We ran AM05 on neutral interstitial N in Ru5CuAl6 (Immm) (supercell size: 24 atoms) and found that its density of states within about 0.4 eV of the Fermi level is 0.406 states/eV per atom.

When a neutral Ba antisite on the Na site (6-fold site) in Na16Ba6N (Im-3m) (supercell size: 46 atoms) is calculated with vdW-DF-cx, the density of states within about 0.4 eV of the Fermi level is 0.772 states/eV per atom.

We ran r2SCAN on Sn at the Al position in B8 AlAs (1 of 18 replaced) and found that its density of states within about 0.4 eV of the Fermi level is 0.150 states/eV per atom.

When Sc2Ru3Co (R-3m) is calculated with optPBE-vdW, the density of states within about 0.4 eV of the Fermi level is 1.086 states/eV per atom, the spin polarisation near the Fermi level is -14.91 % and the largest spin moment on one atom is 0.631 μB.

We ran PBEsol on a neutral vacant Cu site in Ti6MoCu (I4/mmm) (supercell size: 32 atoms) and found that its density of states within about 0.4 eV of the Fermi level is 1.262 states/eV per atom.

When CuIn2S2Se2 (C2) is calculated with LDA, the density of states within about 0.4 eV of the Fermi level is 0.633 states/eV per atom.

When ZrCo4Ge6 (I-42m) is calculated with LDA, the density of states within about 0.4 eV of the Fermi level is 0.558 states/eV per atom.

We ran r2SCAN on Zr4VCN4 (P1) and found that its density of states within about 0.4 eV of the Fermi level is 0.388 states/eV per atom.

We ran HSE12s on TiPtCoCu (P2_1/m) and found that its density of states within about 0.4 eV of the Fermi level is 0.291 states/eV per atom.

When LaAu9Zn3 (P-1) is calculated with PBEsol, the density of states within about 0.4 eV of the Fermi level is 0.352 states/eV per atom.

We ran PBEsol on Ni at the Zn position (next to 1 W, 5 Zn and 8 Zr) in Zr4WZn3 (P4/mmm) (1 of 12 replaced) and found that its density of states within about 0.4 eV of the Fermi level is 0.750 states/eV per atom.

We ran EV93 on a neutral vacant Ni site (next to 12 Co) in MnCo5Ni2 (P4/mmm) (supercell size: 32 atoms) and found that its density of states within about 0.4 eV of the Fermi level is 1.007 states/eV per atom, its spin polarisation near the Fermi level is -57.07 %, its net spin moment of the cell is 52.44 μB and its largest spin moment on one atom is 3.304 μB.

When MgZrAu6 (C2/m) is calculated with HISS, the density of states within about 0.4 eV of the Fermi level is 0.274 states/eV per atom.

We ran vdW-DF3-opt2 on Sr at the Ba position (site 2 of 2) in Ba3Cu4P4 (P-3m1) (1 of 9 replaced) and found that its density of states within about 0.4 eV of the Fermi level is 0.438 states/eV per atom.

We ran r2SCAN-L on Cd at the Cu position in Cu2Al3 (P-3m1) (1 of 12 replaced) and found that its density of states within about 0.4 eV of the Fermi level is 0.280 states/eV per atom.

We ran MGGAC on Y5ZrSb6 (C2/m) and found that its density of states within about 0.4 eV of the Fermi level is 0.267 states/eV per atom.

When Li at the Si position in Mn5Si3-type Zr5Si3 (1 of 12 replaced) is calculated with PBEsol, the density of states within about 0.4 eV of the Fermi level is 0.616 states/eV per atom.

When Ru at the Ta position (site 1 of 3) in 4Ha-TaSe2 (1 of 16 replaced) is calculated with r2SCAN+D3(BJ) (remark: doubtful: the cells may differ in a second way, such as a distortion that only some of them made, so their differences needn't come from the stated change), the density of states within about 0.4 eV of the Fermi level is 0.485 states/eV per atom.

We ran HSE06 on Si substituting for Bi (5-fold site) in BaRhPdBi2 (P-1) (1 in 12) and found that its density of states within about 0.4 eV of the Fermi level is 0.471 states/eV per atom.

We ran r2SCAN+SOC on Cu substituting for Pd (next to 8 Pd and 4 W) in WPd7 (I4/mmm) (3.57% Cu) and found that its density of states within about 0.4 eV of the Fermi level is 0.750 states/eV per atom.

We ran PBEsol on Co at the Ru position (site 5 of 7) in Ru7Rh2Ni (P3m1) (14.3% Co-doped) and found that its density of states within about 0.4 eV of the Fermi level is 1.093 states/eV per atom, its spin polarisation near the Fermi level is -2.04 %, its net spin moment of the cell is 1.913 μB and its largest spin moment on one atom is 1.474 μB.

When BaSn4Sb2 (R-3m) is calculated with MS0 (remark: doubtful), the density of states within about 0.4 eV of the Fermi level is 0.534 states/eV per atom.

When MnCo4In (F-43m) is calculated with r2SCAN+rVV10, the density of states within about 0.4 eV of the Fermi level is 0.826 states/eV per atom, the spin polarisation near the Fermi level is -59.79 % and the largest spin moment on one atom is 3.814 μB.

When Cu6SnO8 (Fm-3m) is calculated with BEEF-vdW, the density of states within about 0.4 eV of the Fermi level is 0.442 states/eV per atom.

When Cu substituting for Fe (site 3 of 3) in MnFe3B4 (Pmm2) (1 in 12) is calculated with HSE06, the density of states within about 0.4 eV of the Fermi level is 0.234 states/eV per atom, the spin polarisation near the Fermi level is -34.72 %, the net spin moment of the cell is 34.09 μB and the largest spin moment on one atom is 2.809 μB.

When P at the N position in Ti5C4N (R-3m) (1 of 4 replaced) is calculated with SG4, the density of states within about 0.4 eV of the Fermi level is 0.229 states/eV per atom.

We ran r2SCAN+SOC on Sc3Ir6Al2Ga19 (C2) (near configuration) and found that its density of states within about 0.4 eV of the Fermi level is 0.390 states/eV per atom.

When a neutral vacant Zr site in ZrRhNiIn (F-43m) (supercell size: 32 atoms) is calculated with optB88-vdW, the density of states within about 0.4 eV of the Fermi level is 0.781 states/eV per atom.

When Zn at the Ag position (next to 4 Ag and 8 Au) in Au2Ag3 (I4/mmm) (1 of 15 replaced) is calculated with HSE06, the density of states within about 0.4 eV of the Fermi level is 0.213 states/eV per atom.

When NbWS3Se (P3m1) is calculated with rVV10, the density of states within about 0.4 eV of the Fermi level is 0.404 states/eV per atom, the shear modulus (Hill average) is 28.08 GPa, the Young's modulus (Hill average) is 72.14 GPa, the elastic constant C11 is 181.7 GPa, the elastic constant C12 is 54.50 GPa and the elastic constant C13 is 12.80 GPa.

We ran HSE06 on Pb substituting for Al in Pd3Ag2Al (C2/m) (1 in 6) and found that its density of states within about 0.4 eV of the Fermi level is 0.230 states/eV per atom.

We ran OFR2 on TiNbTa8Mo2 (P-1) and found that its density of states within about 0.4 eV of the Fermi level is 1.116 states/eV per atom.